DFT results

compound & space group & theory & result \\
\hline
Nb4NiBi2 & I4/mcm & r2SCAN meta-GGA & average interband ε₂ between 800 and 2500 nm 36 \\
tetragonal Al1 Fe7 & I4/mmm, No. 139 & r2SCAN meta-GGA & ΔHf -0.1 eV atom⁻¹ \\